Computed values

compound & symmetry & system & method & remark & result \\
\hline
HfWPtS$_6$ & P3m1 & - & hybrid DFT (HSE06) & - & average DOS within approximately ±0.2 eV of the Fermi level 0.132 states/eV per atom \\
In$_3$AlAsP$_3$ & Pmm2 & - & r2SCAN0+SOC & - & calculated minimum direct energy gap 2.652 eV \\
Al$_2$NP & Pmc2$_1$ & pressurized to 12 GPa & DFT (r2SCAN) & without LO-TO splitting & highest Γ-point phonon frequency 751 cm^-1 \\
Sn$_2$STe & Cm & - & DFT-PBEsol & - & a 7.390 Å; unit cell dimension b 4.264 Å; cell parameter along the c axis 7.306 Å; ρ 6.085 g/cm^3; ⟨d$_{NN}$⟩ 2.918 Å; average distance d$_{avg}$ from Te to the 6 nearest atoms 3.119 Å \\